Calculations on amorphous In-Ga-O with In:Ga = 1:1 (melt-quench model no. 6, without defects) with r2SCAN ΔSCF (remark: such values missed their lab check; a learned potential made the glass) yield a change in the mean binding-energy difference O 1s less In 3d (relative to crystalline In2O3) of 0.09 eV and a change in the mean binding-energy difference O 1s less Ga 2p (relative to crystalline β-Ga2O3) of -0.22 eV. Calculations on the reaction AlMe3 → AlMe2* + Me* (dissociative adsorption) on clean Cu(110) (1.08 nm² supercell) with rev-vdW-DF2//r2SCAN+rVV10 (remark: r2SCAN+rVV10 missed its lab check on barriers) yield an activation barrier (from the adsorbed state) of 0.10 eV, a transition-state energy (relative to the separated reactants) of -1.18 eV and a reverse barrier of 0.05 eV. Calculations on the reaction Ga(CH3)3(g) + H* → Ga(CH3)2* + CH4(g) (exchange with a surface group; the two bonds swap partners) at a surface Si atom on hydrogen-terminated Si(111) surface (1.15 nm² supercell) with transition-state theory on rev-vdW-DF2//r2SCAN+rVV10 (remark: not checked against measurements) yield a log10 of the rate constant of crossing the barrier in s⁻¹ (from the adsorbed state, 800 °C) of 6.4 and a log10 of the rate constant of crossing the barrier in s⁻¹ (from the adsorbed state, 1000 °C) of 7.3. With PBEsol, we obtain for a 5-atom Nb cluster on bare wurtzite ZnO(10-10) (unreacted with the surface) (remark: the same calculation in r2SCAN+rVV10 missed its lab check; a larger cell may hold a lower, longer shape; rests on an intact structure that is metastable against reacting with the surface; the flat form isn't level) an energy of the heaped or upright form less the flat-lying form of -0.56 eV. Calculations on a Cr-for-Pb substitution in PbZrO₃ [Pbam] (4-fold oxygen-coordinated 4g site, mean bond distance 2.50 Å) with r²SCAN yield a distance from the Cr atom to its nearest neighbour, O (charge 0) of 1.97 Å, a displacement of the Cr atom from the lattice site (charge 0) of 1.21 Å, a distance from the Cr atom to its nearest neighbour, O (charge -2) of 1.99 Å and a displacement of the Cr atom from the lattice site (charge -2) of 1.43 Å. Calculations on a pair made of an O vacancy defect and a La-for-Al substitution in alpha-Al₂O₃ (overall spin moment 1 μB when the defect charge is +3, 0 μB when it is +2) with HISS (remark: such values missed their lab check) yield an emission width at 0 K (electron capture at charge +3) of 0.83 eV. With harmonic transition-state theory on rev-vdW-DF2, we obtain for the reaction Ni(CH2CCH2)(Cp)* → Ni(Cp)* + CH2CCH2* on Ni-terminated δ-Ni2Si(100) (axes b < a < c) (remark: this method missed its lab check on barriers; an adsorbate's ring lies on the surface, and has nearly left its metal) a log10 of the forward rate constant in s⁻¹ (200 °C) of 9.4, a log10 of the forward rate constant in s⁻¹ (300 °C) of 10.0 and a log10 of the forward rate constant in s⁻¹ (400 °C) of 10.4. With PBEsol, we obtain for H diffusion along the coincidence interface of Rh(111) with N-terminated wurtzite AlN(000-1) (4:3 coincidence cell, rotation angle 30°, AlN strained by -0.1% and -0.1%) (remark: the same calculation in r2SCAN missed its lab check; an idealized interface) a segregation energy from its most stable site in bulk Rh (negative if bound) of 0.07 eV. Calculations on CH₂CCC_ad → CHCCC_ad + H_ad on the (010) facet of ScSi terminated by both Sc and Si (axis lengths c < a < b) with harmonic transition-state theory on optB88-vdW//rev-vdW-DF2 (remark: the same calculation in rev-vdW-DF2 missed its lab check on barriers) yield a log10 of the forward rate constant in s⁻¹ (200 °C) of 3.0, a log10 of the forward rate constant in s⁻¹ (300 °C) of 4.8, a log10 of the forward rate constant in s⁻¹ (400 °C) of 6.0 and a log10 of the backward rate constant in s⁻¹ (300 °C, per site at unit coverages) of 6.4. Calculations on an O atom (bonded to 2 In and 2 Zn; 2.92 Å from the defect) at an O vacancy holding one H (charge -1; as H on metal; the missing O was bonded to 3 Zn; nearest metals Zn at 1.7 Å, Zn at 1.7 Å, Zn at 2.8 Å, Zn at 3.1 Å and In at 3.1 Å) in amorphous In-Zn-O with In:Zn = 1:2 with HSE06 on r2SCAN geometries (remark: such values missed their lab check; a learned potential made the glass; it may ionize in a larger cell; metals trap two of the electrons, and in HSE06 such forms are almost never as stable as charge +1; includes a lasting rearrangement of the glass) yield a quadrupole coupling C_Q of ¹⁷O of -2.11 MHz. Calculations on Ir on Si's site in 4H-SiC [P63mc] (4H polytype, charge -2, spin 3/2, on the hexagonal site of Si, about C3v symmetry, nucleus: Si with 4 C at 1.83 to 1.90 Å, 3.09 Å from the atom with the most spin, mean of 3 alike) with r2SCAN on HSE06 geometries (remark: the isotropic part lacks core polarization) yield an isotropic ²⁹Si hyperfine coupling a of -9.52 MHz and an axial ²⁹Si hyperfine coupling b (A∥ = a + 2b) of -0.38 MHz. With ωB97M-V/SMD//B3LYP-D4, we obtain for the aqueous cleavage of the Si-O bond of Si(OSiH3)F2-OSiH3 (a cluster model of SiO2) by HF (2 further explicit waters, etchant at 1 mol/L, associative path) (remark: this method missed its lab check) a Gibbs energy of the third transition state relative to the separated reactants (Si-O breaks, 25 °C) of 38.7 kJ/mol and a Gibbs energy of the product complex relative to the separated reactants (25 °C) of 28.4 kJ/mol.